Computed values

| Crystal | Symmetry | Theory | Remark | Bulk modulus [GPa] |
|---|---|---|---|---|
| Sr4CdS5 | I4/mmm | HSE | - | 54 |
| NbGaN2 | P3m1 | PET-MAD-S 1.6 (machine-learned potential) | - | 214 |
| Ti$_6$Mn$_3$Al$_2$Tl | No. 65 | GGA-PBEsol | - | 148 |
| SrSn3Se4 | Cmmm | PET-OMat-S (machine-learned potential) | - | 45 |
| HfZrTa2Si2 | I4mm | GGA-PBEsol | - | 168 |
| KBiSe$_2$ | No. 160 | MACE-MPA-0+D3(BJ) (machine-learned potential) | - | 38 |
| CaLaNi | No. 63 | GGA-PBEsol | - | 34 |
| Nb$_2$AgC | No. 166 | GGA-PBEsol | - | 176 |
| FeMo3Al2 | P3m1 | EAM (force field) | not the ground state | 121 |
| LaZnSi | Pmmm | PET-MAD-S 1.6 (machine-learned potential) | - | 64 |
| Co$_2$NiCdN | No. 123 | GGA-PBEsol | - | 206 |
| HfTi2Zn3 | P4/mmm | PET-OMat-S (machine-learned potential) | - | 112 |
| In$_4$GeO$_8$ | No. 12 | GGA-PBEsol | - | 70 |
| Zn$_2$Si | No. 225 | PET-MAD-S 1.6 (machine-learned potential) | - | 73 |
| Na$_2$Hg$_2$TeSe | No. 12 | GGA-PBEsol | - | 13 |
| Ru$_2$Ge | No. 71 | AM05 | - | 251 |
| Mo$_2$W$_5$ | No. 166 | PET-MAD-S 1.6 (machine-learned potential) | - | 225 |
| InB$_3$N$_4$ | No. 215 | PET-OMat-S (machine-learned potential) | - | 254 |
| Co$_6$ZnGaPb$_4$ | No. 191 | GGA-PBEsol | - | 120 |
| CaInO$_2$I | No. 12 | MACE-MPA-0 (machine-learned potential) | - | 52 |
| Ta$_3$VW$_4$ | No. 65 | GGA-PBEsol | - | 261 |
| Sn$_4$C$_3$Ge | No. 121 | PET-MAD-S 1.6 (machine-learned potential) | - | 100 |
| Sc$_2$Sn | No. 194 | HSE | - | 78 |
| MgCo$_2$P$_2$ | No. 139 | GGA-PBEsol | - | 167 |